| Formula | Case | Functional | Remark | Stretched C-N bond length in the TS geometry (bond breaking) [Å] | Magnitude of the imaginary frequency at the transition state in the rigid-slab approximation [cm-1] | Total net Bader charge of the adsorbed species in the TS geometry [e] | Zero-point energy correction to the forward activation energy [eV] |
|---|---|---|---|---|---|---|---|
| the reaction CH3N(C)CH2CH2N* → CH3NCH2CH2N* + C* on Al/Ni-terminated NiAl(110) | - | rev-vdW-DF2 | - | 2.09 | 231 | -3.18 | -0.06 |
| the reaction CH2NH* → CH2* + NH* on Pt(111) | - | rev-vdW-DF2 | - | 2.18 | 537 | -0.34 | -0.13 |
| CH₂C(C)N* dissociation to CH₂CC* + N* over the hexagonal MoSi₂(10-11) surface with Si termination | - | rev-vdW-DF2 | - | 2.12 | 302 | -3.17 | -0.08 |
| the reaction CHNH2* → NH2* + CH* on Si-terminated NbSi2(10-12) | - | rev-vdW-DF2 | - | 2.00 | 461 | -1.47 | -0.08 |
| the reaction CH3N* → CH3* + N* on Si-terminated IrSi(011) (axes b < a < c) | - | rev-vdW-DF2 | - | 2.04 | 458 | -1.11 | -0.10 |
| cleavage of nitrogen from surface-bound CH₂N, with CH₂ and N both staying adsorbed, on CoSi₂(111) terminated by silicon | - | rev-vdW-DF2 | - | 2.29 | 226 | -2.00 | -0.08 |
| elementary step CH₃N* → CH₃* + N* over the TiN(100) facet terminated by both nitrogen and titanium | - | rev-vdW-DF2 | - | 2.10 | 452 | -0.74 | -0.09 |
| cleavage of nitrogen from surface-bound CH₂N, with CH₂ and N both staying adsorbed, on TaSi₂(10-12) terminated by silicon | - | rev-vdW-DF2 | - | 1.90 | 535 | -1.97 | -0.07 |
| CHNH(ads) → CH(ads) + NH(ads) on Al-terminated theta-CuAl₂(001) | - | rev-vdW-DF2 | - | 2.12 | 420 | -2.73 | -0.08 |
| surface step CH₂NH₂(ads) → CH₂(ads) + NH₂(ads) on CsCl-structured RuSi(110) with mixed Ru/Si termination | - | rev-vdW-DF2 | the barrier may be too low, as DFT didn't follow the whole path | 2.56 | 89 | -0.80 | -0.16 |
| breakdown of CHNH already adsorbed on Ni/Si-terminated NiSi(111) into CH* and NH* | - | rev-vdW-DF2 | - | 2.16 | 430 | -2.18 | -0.10 |
| HCN* → CH* + N* on Ir(111) precovered with 3.9 C/nm² | lateral cell area: 1.03 nm² | rev-vdW-DF2 | the barrier may be too high, as the path starts above the reactants' lowest state; the layer rearranges into a higher form than its reference, and a lower one may exist; the search may have missed a lower arrangement of the layer | 1.73 | 487 | -0.75 | -0.06 |
| splitting of CNC(CH₂)NC* into co-products CH₂CNC* and CN* on the (111) face of rhodium | - | rev-vdW-DF2 | - | 1.88 | 384 | -0.84 | -0.09 |
| CH₃N* → CH₃* + N* on Co(0001) | - | rev-vdW-DF2 | - | 1.96 | 518 | -0.77 | -0.10 |
| breakdown of CH₃NH₂ already adsorbed on Al/Sc-terminated Al₃Sc(111) into CH₃* and NH₂* | - | rev-vdW-DF2 | - | 2.09 | 487 | -0.59 | -0.18 |
| the reaction CH3NH2* → CH3* + NH2* on Mo(321) | - | rev-vdW-DF2 | - | 2.05 | 500 | -0.36 | -0.21 |
| decomposition of HCN* into CH* and N* over Hf/N-terminated HfN(100) | - | rev-vdW-DF2 | the program warned about an electronic state; a much lower path may exist | 2.27 | 233 | -1.49 | -0.04 |
| splitting of CH₃N(CH)CH* into co-products CH₃NCH* and CH* on the (111) face of nickel | - | rev-vdW-DF2 | - | 1.86 | 440 | -0.57 | -0.06 |
| *CHNH₂ → *NH₂ + *CH on the Al-terminated (110) facet of Al₃Ti | - | rev-vdW-DF2 | - | 2.08 | 395 | -1.80 | -0.11 |
| *CH₃N(CH₃)CH₂CN(CH₂)CH₃ → *CH₃N(CH₂)CCH₂ + *N(CH₃)₂ on the Si-terminated (111) facet of NiSi₂ | - | rev-vdW-DF2 | - | 2.24 | 173 | -1.74 | -0.11 |
| the reaction CH3NCH* → CH3N* + CH* on Al/Co-terminated CoAl(110) | - | rev-vdW-DF2 | - | 1.91 | 456 | -1.66 | -0.08 |
| CH₃N* → CH₃* + N* on Ru(10-15) | - | rev-vdW-DF2 | - | 1.93 | 615 | -0.74 | -0.12 |
| *CH₂NH₂ → *CH₂ + *NH₂ on the Al-terminated (110) facet of Al₃Ta | - | rev-vdW-DF2 | - | 2.39 | 306 | -1.35 | -0.17 |
| CHNH dissociation into CH and NH on the Ni-terminated (100) surface of δ-Ni₂Si (lattice axes b < a < c) | - | rev-vdW-DF2 | - | 2.07 | 356 | -1.67 | -0.12 |
| breakdown of CH₃NH already adsorbed on Al/Ir-terminated IrAl(110) into CH₃* and NH* | - | rev-vdW-DF2 | a lower path, on which other bonds change too, may exist | 2.04 | 630 | -1.00 | -0.14 |
| formation of NH₂* and adsorbed atomic carbon from CNH₂* on silicon-terminated PtSi(011) in the b < a < c cell setting | - | rev-vdW-DF2 | the surface itself rearranges; a much lower path may exist | 2.14 | 351 | -1.39 | -0.07 |
| the reaction CHNH* → CH* + NH* on Mo/N-terminated β-Mo2N(001) | - | rev-vdW-DF2 | - | 1.90 | 441 | -1.23 | -0.10 |
| CH₃N* + CH* formation from CH₃NCH* on the (210) plane of HfSi with a terminating Si layer (unit cell edges b < c < a) | - | rev-vdW-DF2 | - | 2.01 | 522 | -2.02 | -0.09 |
| cleavage of nitrogen from surface-bound CH₂N, with CH₂ and N both staying adsorbed, on Mo₅Si₃(110) terminated by silicon | - | rev-vdW-DF2 | - | 1.93 | 552 | -1.88 | -0.08 |
| CH₂N* → CH₂* + N* on Cu(111) | - | rev-vdW-DF2 | - | 2.18 | 275 | -1.09 | -0.09 |
| the reaction CH3NCCH* → CH3N* + CHC* on Al-terminated RuAl(100) | - | rev-vdW-DF2 | - | 2.17 | 130 | -2.76 | -0.10 |